Calculations on the (110) surface of Cu2MgSiSe4 (Pmn21) (ending in MgSe over CuSe, from the bulk band edges) with r²SCAN yield an ionization energy of 5.0 eV.
With r²SCAN+rVV10, we obtain for the (010) facet of orthorhombic caesium tetrachlorozincate (Pnma) (outermost layer half a plane of Cl, subsurface Cs2ZnCl2 and 2 Cl, from the bulk band edges) an ionization energy of 7.2 eV.
With r²SCAN, we obtain for the (21-3) facet of triclinic Zr3Gd4O12 (P1) (outermost layer 3 O, subsurface Gd4Zr3O9, from the bulk band edges) an ionization energy of 5.7 eV.
With r²SCAN+rVV10, we obtain for the (010) facet of orthorhombic CdHgS2 (Pmn2_1) (outermost layer half a plane of HgS, subsurface HgS, from the bulk band edges) an ionization energy of 6.0 eV.
Calculations on the (110) facet of tetragonal NiSi3P4 (I-42m) (outermost layer Si2P2, subsurface NiSiP2, from the bulk band edges) with r²SCAN yield an ionization energy of 4.9 eV.
Calculations on the (001) facet of monoclinic Cu2Li2TeO6 (C2/m) (outermost layer half a plane of Li, subsurface 2 O, pattern: 2 of 2 that end so, from the bulk band edges) with r²SCAN yield an ionization energy of 4.3 eV.
Calculations on the (101) facet of orthorhombic rubidium platinocyanide (Imma) (outermost layer N, subsurface Rb, from the bulk band edges) with HSE06 yield an ionization energy of 6.7 eV.
With r²SCAN+U, we obtain for the (01-12) surface of Ba6Ni5O15 (R32) (ending in O over Ni, from the bulk band edges) an ionization energy of 4.7 eV.
With HSE06, we obtain for the (110) facet of orthorhombic Y3AsO6 (Cmc2_1) (outermost layer Y, subsurface O, from the bulk band edges) an ionization energy of 5.6 eV.
With r²SCAN+rVV10, we obtain for the (100) facet of orthorhombic strontium trisulfide (Aea2) (outermost layer S, subsurface SrS, from the bulk band edges) an ionization energy of 4.5 eV.
With HSE06, we obtain for the (010) surface of Sr2GeF8 (C2/m) (ending in 2 F over Sr2GeF4, from the bulk band edges) an ionization energy of 9.5 eV.
With r²SCAN, we obtain for the (101) facet of tetragonal AlGaAg2S4 (I-4) (outermost layer Ag, subsurface S, Ag, S and Al, from the bulk band edges) an ionization energy of 6.0 eV.